DFT results

At the PBE level, Cd3CuO4 (space group C2/m) shows a density of states within about 0.2 eV of the Fermi level of 0.249 states/eV per atom, a spin polarisation near the Fermi level of -88.32 % and a largest spin moment on one atom of 0.565 μB.